r²SCAN run on Ag16ScGa15Se24S8(112) surface [#1] finished: surface energy per unit area = 0.5 J/m²
QSGW with the vertex run on Ag2B2SeS3 [#5] finished: E_g (QSGW with vertex corrections) = 3.21 eV, E_g^dir (QSGW + vertex) = 3.34 eV